r2SCAN+rVV10 predicts that the reaction H(g) + CH3* → CH4(g) (abstraction by a radical) at a surface C atom on otherwise H-covered diamond(111) (a neighbouring C bears H, 0.88 nm² cell) (remark: not checked against measurements) has an E_ads of the unreacted molecule (negative = bound) of -0.03 eV, a net reaction energy including product desorption, from separated reactants to separated products of -1.26 eV, an energy of reaction from isolated reactants to adsorbed products, before any product desorbs of -1.39 eV and an E_des of the gaseous product of 0.13 eV. r²SCAN predicts that Co at an interstitial site (Co_i) in titanium disilicide [No. 63] (remark: not checked against measurements) has a solution energy of Co relative to bulk Co of -0.28 eV. HSE06 ΔSCF on r2SCAN+rVV10 geometries predicts that an N atom (bonded to 2 C and Si, and to In of the surface) of intact adsorbed SiMe2(NMe2)2 on bare InP(110) (coverage 0.68 per nm²) (remark: not checked against measurements) has a ΔBE(N 1s) relative to N bonded to 2 C and 1 Si in Me2Si(NMe2)2(g) of 0.42 eV. TASK gives O-vacancy defect near the interface of an amorphous La2O3 film on amorphous SiO2 (4.9 Å into the amorphous La2O3 from interface 2, at a site bonded to 4 La) (remark: one site in one model; shallow levels aren't counted; the defect moves or rebonds away from this site; a lower structure may be missing) a stable charge state q at E_F = E_V (amorphous La2O3) of 2 e and a stable charge state at the CBM of amorphous La2O3 of 0.00 e. r2SCAN on HSE06 geometries predicts that a Cl–P defect pair (Cl_C–P_Si) in 4H-silicon carbide (4H polytype, charge -1, spin 1/2, on the hexagonal site of C and the quasi-cubic site of Si, about C1 symmetry, nucleus: C with 4 Si at 1.84 to 1.89 Å, 1.84 Å from the atom with the most spin) has a net spin within the atom's Voronoi cell of 0.033 electrons. CCSD(T)//ωB97X-D3(BJ) gives the gas-phase proton-transfer reaction WO(OH)2F2 + H2O → WO(OH)3F + HF (remark: the same calculation in ωB97M-V missed its lab check on activation energies; the saddle lies below the separated products; its basis overbinds saddles with such heavy atoms, so the barrier is probably too low) a Δ‡H at 298 K (singlet PES, referenced to separated reactants) of -2.8 kJ/mol. HSE06-D3(BJ) on r2SCAN+rVV10 geometries predicts that a SnSSe/SnS2 van der Waals bilayer sliding from AbC AbC to AbC BcA stacking, upper SnSSe layer with S facing SnS2, Se facing vacuum and Sn in between (sites lettered from the bottom, anions in capitals, strained to a common lattice) (remark: not checked against measurements) has an electrostatic potential step change (top − bottom, in vacuum) of -0.4 mV and a switchable 2D polarisation (half the magnitude of the change in vertical dipole per unit area) of 0.002 pC/m. rev-vdW-DF2 gives the reaction Ta((CH3)3CN)(HN(CH3)2)(N(CH3)2)N* → Ta((CH3)3CN)(N(CH3)2)N* + HN(CH3)2* on N-terminated ε-TaN(10-11) (remark: this method puts whole depositions too far uphill) a reaction energy for separately adsorbed reactants and products of -0.88 eV. RPBE on rescaled r2SCAN geometries predicts that (111) cleavage with Ca replacing Ir atoms at the fracture plane in iridium [No. 225] (3.91 Ca per nm² or 1 per 4 primitive cells of the plane, neutral cell, cut between atomic planes 2.22 Å apart) (remark: the same calculation in r2SCAN missed its lab check) has a change in relaxed work of separation per Ca atom (bulk-to-surface segregation energy, negative if embrittling) of -2.05 eV and a relative change in relaxed work of separation with respect to the pure crystal of -30.2 %. r2SCAN on HSE06 geometries predicts that S on O's site next to Sn on Si's site in alpha-quartz SiO2 [P3221] (charge -1, spin 1/2, about C1 symmetry, nucleus: S with 1 Si at 2.04 Å and 1 Sn at 2.49 Å, part of the defect, 2.49 Å from the atom with the most spin) (remark: the isotropic part lacks core polarization) has an isotropic ³³S hyperfine constant of 50.3 MHz and a dipolar part T of the ³³S hyperfine tensor (A∥ = A_iso + 2T) of 30.5 MHz. DD-PBE0 on HSE06 geometries predicts that Zr on Al's site in wurtzite AlN [P63mc] (charge -1, spin 1, about C3v symmetry, nucleus: Zr with 5 N at 2.14 to 2.66 Å, part of the defect and with the most spin) (remark: hardly checked against measurements for such a metal; the orbital term is left out, and may be large; the isotropic part lacks core polarization) has an axial hyperfine parameter b of ⁹¹Zr (defined by A∥ = a + 2b) of -6.68 MHz. r2SCAN-D4/SMD//B3LYP-D4 predicts that the aqueous Ge(OH)3-OGe(OH)3 + HF2⁻ reaction (Ge–O cleavage, GeO2 cluster model) (2 further explicit waters, etchant at 1 mol/L, associative path) (remark: this method missed its lab check) has a ΔG‡ at 25 °C (maximum rise in G from the reactants or any prior minimum) of 11.3 kJ/mol and a per-bond log10 TST rate (rate in s⁻¹) for 1 M etchant at T = 25 °C of 10.8. ωB97X-D3(BJ) gives the product complex (PC) for Pt(CH2CHCH2)2 + CH3SH → Pt(CH2CHCH2)(CH3S) + CH3CHCH2 (protolysis, gas phase) (singlet) an entropy change from the isolated reactants at 298 K and 1 bar of -154.2 J/(mol K) and a net charge of the first reactant fragment from Hirshfeld population analysis of 0.23 e. r²SCAN predicts that a Ga atom (bonded to 4 O; 2.48 Å from the defect) at interstitial H (charge -1; as a hydroxyl; nearest metals Zn at 2.5 Å, Ga at 2.5 Å, Zn at 2.5 Å, Ga at 2.7 Å and Zn at 3.0 Å) in amorphous oxide with a metal composition of In:Ga:Zn = 1:3:6 (remark: not checked against measurements; a learned potential made the glass; metals trap two of the electrons, and in HSE06 such forms are almost never as stable as charge +1; includes a lasting rearrangement of the glass; without the cell's charged background, about 0.2 eV higher per unit of positive charge; with the core hole its sign may differ) has a Ga 1s XPS binding energy shift (initial-state approximation) referenced to the mean of all Ga sites in the defect-free film of -0.29 eV and a defect-induced initial-state shift in the Ga 1s binding energy of the same atom of 0.18 eV. ωB97M-V/SMD//B3LYP-D4 with no outer waters and a literature proton hydration energy predicts that [FeCl3(H2O)3] = [FeCl3(OH)(H2O)]⁻ + H2O + H⁺ in water (remark: this method missed its lab check; the method's mean absolute error on like measurements is 4.1 log units) has a pKa value at 25 °C of 0.7 and a standard reaction Gibbs energy at 25 °C of 3.9 kJ/mol. HSE06 on r2SCAN geometries predicts that an O atom (bonded to 4 In; 3.98 Å from the defect) at an O vacancy holding two H (charge +2; as one H on metal and a hydroxyl; the missing O was bonded to 2 In and 2 Zn; nearest metals Zn at 1.9 Å, In at 2.1 Å, Zn at 2.6 Å, In at 3.0 Å and In at 3.6 Å) in amorphous In-Zn-O with In:Zn = 1:1 (remark: such values missed their lab check; a learned potential made the glass; the sign means little, as η is near 1) has a ¹⁷O NMR quadrupolar coupling parameter C_Q of -1.52 MHz. rev-vdW-DF2 predicts that a single F adatom on a MoSe2 monolayer (remark: the same calculation in r2SCAN+rVV10 missed its lab check on barriers) has an adatom migration barrier for hopping in the most favorable direction of 0.185 eV. LAK on r2SCAN geometries gives an O atom (bonded to 1 In and 3 Zn at 1.93 to 2.21 Å) in amorphous In-Zn-O with In:Zn = 1:2 (defect-free, quenched sample 5) (remark: such values missed their lab check; a learned potential made the glass; the sign means little, as η is near 1) a ¹⁷O NMR quadrupolar coupling parameter C_Q of -2.02 MHz. DD-r2SCAN gives a Hf–vacancy defect pair (Hf_Al–V_La) in rhombohedral perovskite lanthanum aluminate (in its lowest form at each charge) (remark: rough, as the host's stress is far from linear; not checked against measurements) an Ω_rel for q = -1 with E_F at the valence-band maximum of 14.4 Å^3 and a trace of the relaxation volume tensor for q = -1, E_F at the CBM of 15.8 Å^3. HSE predicts that Sc,P-codoped polar orthorhombic HfO2 (Pca2₁) with 6.25% Sc and 6.25% P on the cation sites (stress-free, one quasi-random Hf28Sc2P2O64 cell) (remark: not checked against measurements; uncertain, as one strain is very soft) has an arithmetic mean of the Voigt and Reuss bulk moduli of 158 GPa and a shear modulus (Voigt–Reuss–Hill average) of 69 GPa. r2SCAN+rVV10 predicts that the reaction O-H* + O-Hf(NEtMe)3* → (O)2Hf(NEtMe)2* + HNEtMe (later ligand exchange; following O-H* + Hf(NEtMe)4 → O-Hf(NEtMe)3* + HNEtMe; the grafted Hf is bonded to one O and one OH of the surface) on non-crystalline Ta2O5 with 4.7 surface OH per nm² (1.27 nm² cell) (remark: not checked against measurements; may be largely strain; one patch of a glass that a learned potential made) has a ΔE_rxn (separated products) of -0.22 eV, a surface reaction energy excluding product desorption of -1.18 eV and an E_des of the gaseous product of 0.96 eV. ωB97M-V/SMD//B3LYP-D4 with no outer waters predicts that [Pb(C2H4NO2)(OH)(H2O)](aq) (distorted seesaw, singlet, ligand bound by 1 amine N and 1 carboxyl O; ligand, in any protonation state: glycinate) has an E_HOMO of -9.529 eV, a lowest unoccupied MO energy (orbital may be spatially diffuse) of 0.782 eV, a solvation free energy (continuum model) of -188.3 kJ/mol and a dipole moment μ of 15.29 D. HSE gives Mn on Ga's site next to interstitial H in wurtzite GaN [P63mc] (charge +1, spin 2, about Cs symmetry, nucleus: Ga with 4 N at 1.94 to 2.02 Å, 4.45 Å from the atom with the most spin) (remark: the isotropic part lacks core polarization) a smallest-magnitude principal value of the ⁶⁹Ga hyperfine tensor of 16.3 MHz, an intermediate-magnitude principal value of the ⁶⁹Ga hyperfine tensor of 16.3 MHz and a largest-magnitude principal value of the ⁶⁹Ga hyperfine tensor of 22.0 MHz. r2SCAN+rVV10 predicts that the reaction Si-O + NH3 → Si-NH2 + H-O of one molecule with one Si-O bond in amorphous TiSi2O6 (at one 1.6 Å bond picked as typical, with the attacked Si bonded to 4 O, and the leaving O to 1 Si and 2 Ti at angles of 100° and 151° to the bond) (remark: barely checked against measurements; a learned potential made the glass; other bonds change too; probably about 0.2 eV too low, to judge by coupled cluster on molecules; the search is unsure in glasses with a metal; the attacked bond doesn't fully break; includes a lasting rearrangement of the glass) has a barrier height ΔE‡ relative to the infinitely separated molecule and glass of 1.71 eV. r2SCAN+rVV10//rev-vdW-DF2 gives the reaction CH2CCH2O* → CH2CCH2* + O* on Co(0001) (remark: the same calculation in rev-vdW-DF2 missed its lab check) a barrier height from the adsorbed reactant to the transition state of 0.49 eV. r2SCAN-D4//ωB97X-D3(BJ) gives the gas-phase dissociation Y(iPr)Cl2 → Y(iPr)Cl + Cl (remark: not checked against measurements) an energy required to break the bond at T = 0 K of 5.37 eV. RPBE//rev-vdW-DF2 gives the reaction Ru(C2H5)Cp(CO)2* → Ru(C2H5)Cp(CO)* + CO* on Ru(10-15) precovered with 8.9 O per nm² (1.69 nm² cell) (remark: the layer rearranges into a higher form than its reference, and a lower one may exist; the layer has a lower arrangement that the search missed; the barrier may be too high, as the path starts above the reactants' lowest state; the search may have missed a lower arrangement of the layer) a barrier height from the adsorbed reactant to the transition state of 0.62 eV. HSE predicts that Al on Zr's site next to interstitial H in monoclinic ZrO2 [P21/c] (charge +1, spin 1/2, about C1 symmetry, nucleus: O with 1 Al at 1.98 Å and 3 Zr at 2.22 to 2.70 Å, 2.47 Å from the atom with the most spin) (remark: a lower, rearranged state exists) has a ¹⁷O isotropic hyperfine coupling constant of -21.6 MHz, an anisotropic part b of the ¹⁷O hyperfine interaction (A∥ = a_iso + 2b) of -20.0 MHz, a net spin within the atom's Voronoi cell of 0.120 electrons, a s-orbital spin population in the atom's PAW sphere of 0.004 electrons and a N_p↑ − N_p↓ in the atom's PAW sphere of 0.105 electrons. r2SCAN-D4//ωB97X-D3(BJ) gives the vapor-phase conversion of AlH(CH3)Cl and SiH4 into AlH2Cl and SiH3CH3 by exchange of ligands (remark: not checked against measurements) an enthalpy of reaction at 298 K of 10.5 kJ/mol. r²SCAN predicts that F at an interstitial site (F_i) in nickel disilicide [No. 225] (under 1 bar of F2, if no compound forms) (remark: not checked against measurements; beyond the dilute limit, so only a formal value) has a log₁₀ c_eq (dissolved F atoms per host atom, T = 100 °C) of -0.4. rev-vdW-DF2 on r2SCAN+rVV10 geometries gives one N2 molecule on free-standing monolayer 1H-MoS2 with a vacancy of one Mo and all its six S neighbours (remark: r2SCAN+rVV10 missed its lab check on the few such cases measured; the empty opening is metastable; one such state, which may not be the lowest) an energy relative to the free gas when chemisorbed of -2.29 eV. LC-ωPBE-D3(BJ)/SMD//B3LYP-D4 gives the aqueous cleavage of the Ge-Si bond of GeH2-Si on an edge of a ten-atom cage cut from silicon and capped with H, as on a (100) face, with Si elsewhere (a cluster model of SiGe) by water (3 further explicit waters, in pure water, direct path with no adduct) (remark: this method missed its lab check; the change with temperature is unreliable; rough, as its top isn't a saddle; ωB97M-V's barriers for Ge and SiGe are far above those from measured etch rates) a lg(k/s⁻¹) per bond from Eyring theory in pure H2O at 80 °C of -17.1 and a lg(k/s⁻¹) per bond from Eyring theory in pure H2O at 160 °C of -13.0.